Computed values

Calculations on La3Pd2PtIn3 [P-62m] with r2SCAN yield a states at Fermi level with spin-orbit coupling of 0.85 per eV per atom. With r2SCAN+rVV10, we obtain for KCuS [Pnma] a hole mass (along b) of 0.34 m_e.